Computed values

At the PET-OMat-S+D3(BJ) (machine-learned potential) level, W2S3Te (space group P2/m) shows a formation enthalpy of -0.7 eV/atom.

According to DFT-HSE06, Ti2NbCN2 (space group I4mm) (remark: doubtful: it includes the strain energy of another functional's geometry) has a formation enthalpy of -1.4 eV/atom.

At the BEEF-vdW level, La3Cu (space group Pnma) (remark: doubtful: it includes the strain energy of another functional's geometry) shows a formation enthalpy of -0.1 eV/atom.

At the PET-OMAD-S (machine-learned potential) level, CsPbI2Br (space group Cmc21) shows a formation enthalpy of -1.2 eV/atom.

At the DFT (LDA) level, MnFe6Pt3Ni4 (space group P4mm) (remark: doubtful: it includes the strain energy of another functional's geometry) shows a formation enthalpy of 0.0 eV/atom.

At the PET-OMat-S (machine-learned potential) level, beta-B3Si shows a formation enthalpy of 0.0 eV/atom.

According to DFT-PBEsol, BaSn3O4 (space group P-62c) has a formation enthalpy of -1.8 eV/atom.

At the PET-MAD-S 1.6+D3(BJ) (machine-learned potential) level, CaSnSeS (space group I-4m2) shows a formation enthalpy of -1.5 eV/atom.